Crystal; Case; Theory; Remark; Effect of solute on work of separation, per solute atom, Rice-Wang (positive = cohesion-enhancing, negative = embrittling), without solute rearrangement to other surface sites [eV]
Sn at the Σ13 (31-40)[0001] symmetric tilt grain boundary in hcp Ru; one solute atom per 0.83 nm²; PBEsol; only its sign in r2SCAN was checked against measurements; -1.35
Pt-doped Cu Σ5 (310)[001] symmetric tilt grain boundary (fcc); 0.81 nm² per solute atom; RPBE; only its sign in r2SCAN was checked against measurements; 0.37